DFT results

At the r2SCAN level, AlP (F-43m) at a substitutional Te doping level of 3.8×10²⁰ cm⁻³ (P-site dopant fraction x = 1.56%) (periodic charge-neutral doping, pristine r2SCAN lattice constants) (remark: not checked against measurements) shows a Δ$_{SOC}$(E$_{F}$ − E$_{C}$) for the undoped host with rigid bands at the same electron concentration n of 0.000 eV.
According to r2SCAN, wurtzite CdS (P6₃mc) in which 1.39% of the Cd sites hold Ga, a dopant density of 2.8×10²⁰ cm⁻³ (periodic neutral dopants, pristine r2SCAN+rVV10 cell) (remark: not checked against measurements) has a Δ$_{SOC}$(E$_{F}$ − E$_{C}$) for the undoped host with rigid bands at the same electron concentration n of -0.001 eV.
According to r2SCAN on r2SCAN+rVV10 geometries, Si-doped γ-InSe (space group R3m), 3.12% Si on the In sublattice, 5.3×10²⁰ cm⁻³ (bulk layered crystal, periodic array of neutral dopants, site beside 3 Se and 1 In (in its layer's upper half, along z), at the undoped r2SCAN+rVV10 lattice, site symmetry 3m) (remark: not checked against measurements; another form is close in energy, and other methods may prefer it) has a Δ$_{SOC}$(E$_{F}$ − E$_{C}$) for the undoped host with rigid bands at the same electron concentration n of -0.004 eV.